Simulation summary

An ordered alloy with B substituting for 1 of 8 Ga atoms in gallium(III) arsenide (GaAs) (space group F-43m, no. 216) (electrically neutral F-43m cell of Ga7BAs8, tensile test along [111], fully relaxed apart from the imposed strain) was studied in r2SCAN (remark: the structure may change to another form before the highest stress), where its volume change at 22.5% tensile strain equals 18.9 %.